First-principles data

Crystal & Symmetry & System & Method & Conduction band minimum below the vacuum level [eV] \\
\hline
Cs2TeI4 & I4/mmm & (101) surface, 12.9 Å film & WC & 3.33 \\
Hg$_3$CdS$_2$Te$_2$ & R3m, No. 160 & (11$\bar{2}$0) surface plane, thickness t = 4.4 Å & DFT (PBEsol) & 3.95 \\